DFT results

Task: estimate the PET-OMat-S (machine-learned potential) result for LiNbNCl in P-6m2 (at 6 GPa).
Answer: mean atomic volume 12.6 Å3/atom